First-principles data

| compound | case | theory | remark | EB(C 1s) (adsorbate-free surface E_vac = 0, calibrated to one experimental line) [eV] |
|---|---|---|---|---|
| α-cristobalite SiO2(101) with 4.9 single silanols per nm² | C atom (in C8H12Ir; bonded to 2 H and 2 C; one of 4 alike) of the adsorbed product of the step O-H* + Ir(EtCp)(cod) → O-Ir(cod)* + EtCpH (cod = 1,5-cyclooctadiene), coverage 0.61 per nm² | PBEsol ΔSCF on r²SCAN+rVV10 geometries | its lab check passed, but had no case like this; the product may have lower forms | 290.21 |